First-principles data

* ZrZn3 in P63/mmc: r²SCAN+SOC enthalpy of formation -0.3 eV atom⁻¹
* Y-Co-Al-Sn compound Y3CoAl3Sn2 in #189, (10-10) face, 6.2 Å thin film: r²SCAN+rVV10 E_vac − E_F 3.8 eV
* MnBaCO3F2 in #176, Cl_O, site fraction 1/18: r²SCAN+rVV10 total magnetic moment per cell 29 μB, largest local spin magnetic moment μ_spin 4.315 μB
* ordered Ga0.75Al0.25P0.5As0.5 in #35, O_P, site fraction 1/8: r2SCAN meta-GGA a 7.768 Å, unit-cell edge length b 7.893 Å, lattice parameter c 5.513 Å, mean distance between the dopant and its 4 nearest neighbours 2.244 Å, per-atom volume change ΔV/V_0 -1.845 %